DFT results

Within RPBE energies in a Boltzmann average over cells with 0 to 3 CO, Pt/Ni/Ru(0001), 200 °C is found to have a CO coverage of 0.00 ML.